Computed values

diamond cubic Si (space group Fd-3m), interstitial Co, charge +1, 2 unpaired electrons
functional: HSE06
d(Co–Si) for the 4 closest Si atoms: 2.42 Å
Co–Si bond-stretching force constant (4 nearest Si neighbours): 2.8 eV/Å²
Co–Si distance (5th to 10th nearest Si atoms): 2.73 Å
Co–Si stretching force constant for the 5th to 10th nearest Si atoms: 1.2 eV/Å²